First-principles data

## SrMg<sub>2</sub>As<sub>2</sub>O<sub>8</sub> (space group #148)
DSH results
calculated E<sub>g</sub>: 7.7 eV

## Ta<sub>2</sub>O<sub>5</sub> (space group #59), +1.5% biaxial strain in the (001) plane
GGA-PBEsol results
relative permittivity ε<sub>r</sub> (electronic contribution, averaged over directions): 5.428
isotropically averaged refractive index n(λ → ∞): 2.330
measured: unstrained Ta2O5 (phase not stated): electronic permittivity = 4.8, refractive index = 2.24 (single crystal, at 514.5 nm)